transition-state theory on HSE06-D3(BJ)//r2SCAN+rVV10 gives the reaction OH* + BuPO3H2 → O2P(OH)Bu* + H2O (BuPO3H2 = butylphosphonic acid) on a-SiO2 with an OH site density of 4.1 sites/nm² (1.45 nm² cell, gas at 10 Pa) (remark: r2SCAN+rVV10 missed its lab check on sticking probabilities; one patch of a glass that a learned potential made; the slab has a lower form) a log10 of net reaction events per site per second at 150 °C, disregarding competing reactions of -0.6, a log10 of net reaction events per site per second at 250 °C, disregarding competing reactions of 1.0, a log10 of net reaction events per site per second at 350 °C, disregarding competing reactions of 0.2 and a log10 of net reaction events per site per second at 450 °C, disregarding competing reactions of -0.4.